the reaction cyclo[C(CH2CH3)(O)CHCHCHCHCH]* → PhEt* + O* on Ru(0001), PhEt: ethylbenzene | RPBE//rev-vdW-DF2 | forward activation barrier from the adsorbed reactant: 0.44 eV
the reaction SiHCl* → SiCl* + H* on Mo(110) | r2SCAN+rVV10//rev-vdW-DF2 (remark: the same calculation in rev-vdW-DF2 missed its lab check) | forward activation barrier from the adsorbed reactant: 0.15 eV